First-principles data

| Crystal | Space group | Theory | Volume [Å³ per atom] |
|---|---|---|---|
| In2GaAsPSb | Cm | PBEsol | 27 |